DFT results

We ran r²SCAN on an In atom (neighbours O at 2.06, 2.07, 2.09, 2.18 and 2.46 Å; nearest metal In at 3.15 Å; 2.09 Å from the defect) at an O vacancy (charge +1; the missing O was bonded to 2 In and 1 Ga; nearest metals In at 2.0 Å, In at 2.1 Å, Ga at 2.3 Å, Ga at 3.5 Å and In at 3.8 Å) in amorphous InGaZnO4 (cooled at 270 K/ps) (remark: a learned potential made the glass; this form is never the stable one in HSE06) and found that its s-projected atomic spin population (PAW sphere) is 0.008 electrons, its atomic p spin population (PAW sphere) is 0.006 electrons and its atomic d spin population ρ$_d$ within the PAW radius is 0.003 electrons.